First-principles data

Crystal & Functional & Remark & Result \\
\hline
a single Ru adatom on one layer of pseudomorphic W on Ta(110) & r2SCAN+rVV10 & not checked against measurements; the added element's arrangement is assumed & hopping diffusion barrier in the easiest direction 0.839 eV \\
isolated copper adatom on a two-layer pseudomorphic copper film on the (0001) surface of ruthenium & r2SCAN+rVV10 & not checked against measurements; the added element's arrangement is assumed & hopping diffusion barrier in the easiest direction 0.036 eV; barrier for exchange with a surface atom 0.407 eV \\
Cu adatom on Cu(110), 1.5% biaxial tension & r2SCAN+rVV10 & not checked against measurements & hopping diffusion barrier in the easiest direction 0.294 eV; hopping diffusion barrier in the second easiest direction 1.327 eV; barrier for exchange with a surface atom 0.400 eV \\
a single W adatom on one layer of pseudomorphic Ag on Mo(110) & RPBE & not checked against measurements; the clean slab's structure differs between functionals; the added element's arrangement is assumed & hopping diffusion barrier in the easiest direction 0.249 eV; barrier for exchange with a surface atom 0.401 eV \\
isolated W adatom on W(110) with 0.25 ML of Mg substituted into the surface layer & RPBE & not checked against measurements; the added element's arrangement is assumed & hopping diffusion barrier in the easiest direction 2.639 eV; barrier for exchange with a surface atom 2.388 eV \\
single Ru atom adsorbed on Mg(0001) & r2SCAN+rVV10 & this method missed its lab check on barriers; the adatom is metastable, as it's lower once it enters or rearranges the surface; functionals disagree on its spin & hopping diffusion barrier in the easiest direction 0.134 eV \\
isolated Ir adatom on Ir(111) with 0.25 ML of Mg substituted into the surface layer & r2SCAN+rVV10 & not checked against measurements; the added element's arrangement is assumed & hopping diffusion barrier in the easiest direction 1.306 eV; barrier for exchange with a surface atom 1.123 eV \\
isolated Ru adatom on Cl-covered Si(111) (Cl bound 1:1 to the top-layer Si atoms) & r2SCAN+rVV10 & this method missed its lab check on barriers; the adatom is metastable, as it's lower once it enters or rearranges the surface; it may sink or react before it hops; it lies within the top layers, so is no ordinary adatom; may depend on the cell and k-mesh; assumes that the spin changes freely along the path & hopping diffusion barrier in the easiest direction 0.901 eV \\
one Cu atom coadsorbed with 0.25 monolayer of C on Rh(111) & r2SCAN+rVV10 & not checked against measurements; the slab's magnetism may be an artefact; the added element's arrangement is assumed & hopping diffusion barrier in the easiest direction 0.391 eV \\
one Mo atom coadsorbed with 0.25 monolayer of C on Co(0001) & r2SCAN+rVV10 & not checked against measurements; a lower site may have been missed; the adatom is metastable, as it's lower once it enters or rearranges the surface; it may sink or react before it hops; the added element's arrangement is assumed & hopping diffusion barrier in the easiest direction 0.650 eV \\
a single In adatom on bare InP(110) & PBEsol & the same calculation in r2SCAN+rVV10 missed its lab check on barriers & hopping diffusion barrier in the easiest direction 0.248 eV; hopping diffusion barrier in the second easiest direction 0.566 eV \\
single P atom adsorbed on clean TiN(100) & rev-vdW-DF2 & the same calculation in r2SCAN+rVV10 missed its lab check on barriers & hopping diffusion barrier in the easiest direction 1.357 eV \\